{"formula": "initially bare monoclinic ZrO2(-111), then modified (O replaced by 2 F: 3.0 per nm²)", "case": "recoil ejection of Zr from the surface, kick along the outward normal to the Zr atom, which has 4 Zr-O and 3 Zr-F bonds to the surface and lies 1.76 Å below the highest atom, 1.33 nm² cell at 0 K, one trajectory after a recoil of 20.15 eV, the departing fragment being the kicked atoms with any ligands that hung on them, less any that have broken away", "xc": "r2SCAN molecular dynamics", "magnetic moment within the departing fragment's atomic spheres (at 8.31 fs) [μB]": 0.00, "magnetic moment within the departing fragment's atomic spheres (at 17.41 fs) [μB]": 0.00, "magnetic moment within the departing fragment's atomic spheres (at 25.9 fs) [μB]": 0.00, "magnetic moment within the departing fragment's atomic spheres (at 37.77 fs) [μB]": 0.00, "magnetic moment within the departing fragment's atomic spheres (at 54.16 fs) [μB]": 0.00, "magnetic moment within the departing fragment's atomic spheres (at 77.91 fs) [μB]": 0.00}
{"formula": "hydroxylated monoclinic HfO2(001), with 7.6 bridging OH per nm², then modified (OH replaced by F: 5.7 per nm²)", "case": "recoil ejection of Hf from the surface, kick along the outward normal to the Hf atom, which has 4 Hf-O and 2 Hf-F bonds to the surface and lies 1.16 Å below the highest atom, 1.06 nm² cell at 0 K, one trajectory after a recoil of 21.52 eV, the departing fragment being the kicked atoms with any ligands that hung on them, less any that have broken away", "xc": "r2SCAN molecular dynamics", "remark": "may be off, as the trajectory didn't conserve energy well", "magnetic moment within the departing fragment's atomic spheres (at 110.8 fs) [μB]": 0.00, "magnetic moment within the departing fragment's atomic spheres (at 136.04 fs) [μB]": 0.00, "magnetic moment within the departing fragment's atomic spheres (at 166 fs) [μB]": 0.00, "magnetic moment within the departing fragment's atomic spheres (at 191.5 fs) [μB]": 0.00, "magnetic moment within the departing fragment's atomic spheres (at 221.5 fs) [μB]": 0.00, "magnetic moment within the departing fragment's atomic spheres (at 253 fs) [μB]": 0.00}